compound, case, theory, remark, result
bare Mo(110), "reaction MoCl5 → MoCl4* + Cl* at a full inhibitor layer of trimethoxy(phenyl)silane (bound by SiPh(OMe)3 → SiC9H13O3* + ½ H2; 1.3 per nm²), 1.54 nm² cell", rev-vdW-DF2//r2SCAN+rVV10, not checked against measurements; other bonds change too, ΔE_rxn (separated reactants → adsorbed products) -5.89 eV
decomposition of surface-bound CH₂C(CH)OH to surface-bound CH₂C(CH)O and hydrogen adatom on Ru(101̄5), -, r2SCAN+rVV10//rev-vdW-DF2, not checked against measurements, "reaction energy E_rxn, non-interacting separate adsorbates -0.93 eV"